Calculations on trigonal CaY₂PPo₂ (space group P3̄m1) with phonons alone in PBEsol, at 300 K yield a mean free path of electrons at 300 K of 9.6 nm.